Q: What does HSE06 hybrid DFT give for neutral B_i in orthorhombic La2RhGe (space group Amm2) (relative to the pure elements, supercell of 24 atoms) (remark: doubtful: it includes the strain energy of another functional's geometry)?
A: The formation enthalpy is -0.01 eV.